Calculated properties

We ran RPBE//rev-vdW-DF2 on the reaction Mo((CH3)3CN)2(N(CH3)2)2* → Mo((CH3)3CN)(N(CH3)2)2* + (CH3)3CN* on Mo(110) precovered with 4.6 CO per nm² (1.75 nm² surface supercell) (remark: any barrier to entering the layer is left out) and found that its energy of the transition state relative to the gas-phase reactant is 0.54 eV.
We ran harmonic transition-state theory on optB88-vdW//rev-vdW-DF2 on the reaction (EtCp)* → cyclo[C(CHCH3)CHCHCHCH]* + H* on Ni/Si-terminated NiSi(010) (axes b < a < c) (remark: the same calculation in rev-vdW-DF2 missed its lab check on barriers) and found that its log10 of the forward rate constant in s⁻¹ (200 °C) is 7.3, its log10 of the forward rate constant in s⁻¹ (300 °C) is 8.4, its log10 of the forward rate constant in s⁻¹ (400 °C) is 9.2 and its log10 of the backward rate constant in s⁻¹ (300 °C, per site at unit coverages) is 3.6.